DFT results

an extra Ca atom in organosilicate glass (SiCOH) with one methyl group to each Si, charge +1, mean over cells' lowest sites / r2SCAN (remark: this method missed its lab check; the glass is a bond-switching model) / distance between Ca and the closest atom: 2.30 Å